{"formula": "monoclinic Ti3NbCN3(0 1 0) surface", "sg": "Cm, no. 8", "case": "film thickness 6.0 Å", "xc": "DFT-PBEsol", "DOS within ~0.2 eV of E_F [states/eV per atom]": 0.444}
{"formula": "monoclinic Al2B3P5(0 1 0) surface", "sg": "Cm, no. 8", "case": "film thickness 5.1 Å", "xc": "HSE06@PBE", "electron affinity χ [eV]": 4.73}
{"formula": "SnGePBr", "case": "ultrathin sheet", "xc": "DFT-PBE", "electron affinity χ [eV]": 4.33}
{"formula": "rhombohedral InGaPAs", "sg": "R3m, no. 160", "case": "substitutional Cd on the Ga site, Cd doping level: 25%", "xc": "DFT-PBE", "a-axis lattice constant [Å]": 4.175, "unit cell dimension c [Å]": 20.42, "⟨d_NN⟩ (dopant site, 4-fold coordination) [Å]": 2.595, "atomic volume change ΔΩ/Ω_0 [%]": 2.352}
{"formula": "chalcopyrite CuAlS2(1 1 0) surface", "sg": "I-42d, no. 122", "case": "film thickness 3.8 Å", "xc": "DFT (LDA)", "ionisation energy [eV]": 6.01}
{"formula": "rhombohedral ScInGaAlS6", "sg": "R3, no. 146", "xc": "DFT-PBEsol", "remark": "doubtful: it includes the strain energy of another functional's geometry", "formation enthalpy [eV per atom]": -1.00}
{"formula": "orthorhombic TiMoCo2Si2(0 1 0) surface", "sg": "Pmc2_1, no. 26", "case": "film thickness 13.8 Å", "xc": "DFT-PBEsol", "average nearest-neighbor distance [Å]": 2.344, "film thickness t from the outermost nuclear positions [Å]": 12.43, "smallest interatomic separation [Å]": 2.232}
{"formula": "tetragonal ScAu2(0 0 1) surface", "sg": "I4/mmm, no. 139", "case": "film thickness 17.6 Å", "xc": "WC", "remark": "doubtful: it includes the strain energy of another functional's geometry", "surface energy per unit area [J m⁻²]": 1.99}
{"formula": "In5GaAs2P4", "sg": "P1", "xc": "DFT-r2SCAN", "formation enthalpy [eV per atom]": -0.39}
{"formula": "CoWP", "sg": "Pnma", "case": "(001) surface, 13.5 Å film", "xc": "PET-OMat-S (machine-learned potential)", "surface energy per unit area [J m⁻²]": 2.32}
{"formula": "Cu2HfP2", "sg": "P-3m1", "xc": "DFT-PBEsol", "formation enthalpy [eV per atom]": -0.67}
{"formula": "tetragonal Si2CGe", "sg": "P-4m2, no. 115", "xc": "PBE+D3(BJ)", "DOS within ~0.2 eV of E_F [states/eV per atom]": 0.093}
{"formula": "monoclinic TiVSiGe", "sg": "Cm, no. 8", "xc": "DFT-PBEsol", "mean Ge–neighbor distance (12 nearest neighbors) [Å]": 2.734, "mean Si–neighbor distance (12 nearest neighbors) [Å]": 2.728}
{"formula": "monoclinic ordered Mg0.5Hg0.5I2", "sg": "P2_1/m, no. 11", "case": "neutral vacant I site (site 3 of 4), 24-atom simulation cell, with respect to the elemental phases", "xc": "PBE+D3(BJ)", "ΔE_f [eV]": 2.38}
{"formula": "monoclinic Na2CoSnO4", "sg": "C2/m, no. 12", "case": "substitutional Al on the Co site, 1-in-4 replacement", "xc": "DFT-r2SCAN", "remark": "doubtful: it includes the strain energy of another functional's geometry", "energy of substitution [eV]": -3.25}
{"formula": "CoNiGeSi", "sg": "Pmn21", "case": "(010) surface, 16.0 Å film", "xc": "PW91", "DOS within ~0.2 eV of E_F [states/eV per atom]": 0.637}